DFT results

compound  space group  case  functional  remark  energy of substitution [eV]
Chevrel-phase Mo3Se4  -  N on the Se site (3-fold site), site fraction 1/16  HSE06  doubtful: it includes the strain energy of another functional's geometry  1.14
Y2NiZn  Fm-3m  Co substituting for Ni, 1 in 8  PET-OMat-S (machine-learned potential)  -  0.44